Computed values

According to ωB97M-V/SMD//B3LYP-D4, Si nitride Si-N scission by HF (SiF3-N(SiH3)2 cluster, aqueous phase) (extra explicit waters: 2, etchant: 1 M, mechanism: associative) (remark: this method missed its lab check) has an electronic energy of INT3 (adduct) relative to the separated reactants of -100.3 kJ mol⁻¹ and an electronic energy ΔE of the product complex referenced to the free reactants of -95.1 kJ mol⁻¹.